DFT results

Crystal  Symmetry  System  Functional  Remark  Result
GaN(10-10) with all outermost Ga and N atoms singly capped by F and H respectively  -  etch step *GaF + *NH + HF(g) → *GaF-F + *NH-H (HF splitting its H-F bond over GaF and NH), 0.99 nm² supercell  r2SCAN+rVV10  not checked against measurements  adsorption energy of the pre-reaction complex (negative if exothermic) -0.63 eV; product energy minus the sum of the isolated reactant energies 0.71 eV
clean AlAs(001)-c(4×4)β  -  neutral P atom on As's site, 1.28 nm² cell  r2SCAN+rVV10  -  mean bond distance from P in the top atomic layer to neighbouring host atoms 2.41 Å; mean length of the P atom's bonds to the host (in the second atomic layer (a fourfold site next to two anions)) 2.41 Å; mean length of the P atom's bonds to the host (in the second atomic layer (a threefold site next to one anion)) 2.35 Å; fourth-layer mean P–host bond length 2.35 Å; mean distance from phosphorus in the sixth atomic layer to its bonded host neighbours 2.39 Å; mean length of the P atom's bonds to the host (in the eighth atomic layer) 2.39 Å
low quartz (silicon dioxide)  -  sulfur on the oxygen site adjacent to the silicon vacancy, charge 0, C1 symmetry, local vibrational mode: the 2nd highest of 2, mostly of atoms other than the defect's S, in a phonon gap  r²SCAN  the defect's name may not fit its relaxed structure  fractional contribution to the mode's kinetic energy from the larger contributor of 2 oxygen atoms 1.61 Å from the defect's sulfur 0.24; squared amplitude of the normalized mass-weighted eigenvector on a nearby O atom (larger value of 2 such atoms) 0.20; proportion of the vibrational mode's kinetic energy carried by an O neighbour 1.61 Å away from the S of the defect (lesser share of 2 such neighbours) 0.17; mode KE fraction on one nearby Si 0.12; KE(defect S)/KE(mode) 0.06; fraction of the mode's kinetic energy on a nearby O atom (smaller contribution of 2 such atoms) 0.05
bare Cu(111) surface  -  reaction AlHMe2 → AlMe2* + H* (dissociative adsorption), surface cell area 0.88 nm²  RPBE//r2SCAN+rVV10  not checked against measurements  precursor-state adsorption energy before reaction (negative = bound) -0.57 eV; reaction energy with the separated reactants as the zero of energy, to the product -0.70 eV
pristine Ru(0001)  -  band of the symmetric N-C stretch of CH3 bonded to N (one mode per cell) at the reacting site before the step SiMe3* → SiMe2* + Me* (earlier: SiMe3(NMe2) dissociates at its bond to NMe2), 1.0 nm² supercell  r2SCAN+rVV10  not checked against measurements  IR band intensity per simulation cell (electric field along the surface normal) 4.6 km/mol
amorphous gallium-zinc oxide (1:2 Ga:Zn)  -  O atom (bonded to 1 Ga and 3 Zn; 3.93 Å from the defect) at interstitial H (charge -1; as a hydroxyl; nearest metals Zn at 2.4 Å, Zn at 2.5 Å, Ga at 2.6 Å, Zn at 2.7 Å and Ga at 3.2 Å)  r²SCAN  not checked against measurements; a learned potential made the glass; the structure isn't a minimum in HSE06; metals trap two of the electrons, and in HSE06 such forms are almost never as stable as charge +1; includes a lasting rearrangement of the glass; without the cell's charged background, about 0.2 eV higher per unit of positive charge; with the core hole its sign may differ  O 1s binding energy shift without final-state effects, relative to the O average in the defect-free film 0.12 eV; initial-state oxygen 1s core-electron binding energy minus that of the same atom without the defect 0.08 eV
4H-SiC  P63mc  Cl on C's site next to a vacancy of C, 4H polytype, charge +2, C1 symmetry  r²SCAN  -  ⟨d(Cl–Si)⟩ over 3 Si neighbors of the defect Cl 2.252 Å; net μ_spin 1 Bohr magnetons
reaction Ti(CH3)Cp2* → Ti(CH3)(Cp)* + (Cp)* on N/Ti-terminated TiN(100)  -  -  optB88-vdW//rev-vdW-DF2  the same calculation in rev-vdW-DF2 missed its lab check  transition-state energy relative to the adsorbed reactant 0.13 eV
[Zr(C6H6NO6)(OH)(H2O)3] in water  -  dodecahedral, singlet, ligand bound by 1 amine N and 3 carboxyl O; ligand, in any protonation state: nitrilotriacetate  ωB97M-V/SMD//B3LYP-D4 with 12 explicit outer waters  -  combined IAO charge of all outer-sphere H2O molecules 0.11 e
gas-phase silylation Ir(hfac)(CO)2 + SiH4 → Ir(SiH3)(CO)2 + Hhfac  -  Hhfac: hexafluoroacetylacetone (enol), hfac: hexafluoroacetylacetonate  PW6B95-D3(BJ)//ωB97X-D3(BJ)  not checked against measurements  enthalpy change at 298 K from the separated reactants to the singlet activated complex of step 1 of 2 54.4 kJ/mol
dissociative ionization of gaseous Cr(CO)5(NH3) by electron impact to give Cr(CO)4(NH3) + CO⁺ + 2 e⁻  -  -  PBE0-D3(BJ)//ωB97X-D3(BJ)  not checked against measurements  reaction threshold energy from thermochemistry at 0 K 15.62 eV
cubic Y2O3  Ia-3  F on O's site next to a vacancy of O, charge 0, spin 1/2, about C1 symmetry, nucleus: Y with 4 O at 2.22 to 2.35 Å and 1 F at 2.58 Å, with the most spin  r2SCAN on HSE06 geometries  hardly checked against measurements for such a metal; the orbital term is left out, and may be large; the isotropic part lacks core polarization  isotropic part of the ⁸⁹Y hyperfine tensor -48.9 MHz; A_dip(⁸⁹Y) (A∥ = A_iso + 2A_dip) -4.55 MHz